DFT results

r²SCAN+rVV10 run on Bi6SrBa (Fm-3m) finished: formation energy from the elements = -0.53 eV per atom
GGA-PBEsol run on LiMg2Hf2TaN6 (Fddd) finished: formation energy from the elements = -1.42 eV per atom
r²SCAN run on delafossite CuPrO2 finished: formation energy from the elements = -2.40 eV per atom
GGA-PBEsol run on Th2O2S (P-3m1) finished: formation energy from the elements = -3.13 eV per atom
r²SCAN+rVV10 run on YbBaS2 (R-3m) finished: formation energy from the elements = -2.42 eV per atom
r²SCAN run on Hf3SbN2 (P63/mmc) finished: formation energy from the elements = -1.28 eV per atom
r²SCAN+rVV10 run on RbSeS (P-1) finished: formation energy from the elements = -0.79 eV per atom
HSE run on AlBa2NaO4 (P213) finished: formation energy from the elements = -2.58 eV per atom
r²SCAN+rVV10 run on Sc2CuKSe4 (Cmcm) finished: formation energy from the elements = -1.59 eV per atom
r²SCAN run on CsSc2Te2 (I4/mmm) finished: formation energy from the elements = -1.12 eV per atom
r²SCAN+U run on titanium dioxide(B) (C2/m) finished: formation energy from the elements = -3.29 eV per atom; vs lab value: TiO2 (tetragonal (γ)): formation enthalpy -944 kJ/mol (298 K)
r²SCAN+U+rVV10 run on V4Li2O11 (C2/m) finished: formation energy from the elements = -2.31 eV per atom
r²SCAN run on VCo2N3 (Imm2) finished: formation energy from the elements = -0.38 eV per atom
r²SCAN run on AuCa (Cmcm) finished: formation energy from the elements = -0.85 eV per atom
r²SCAN run on InSr4 (Pbcm) finished: formation energy from the elements = -0.22 eV per atom
r²SCAN run on HgCu2GeTe2S2 (Fmm2) finished: formation energy from the elements = -0.21 eV per atom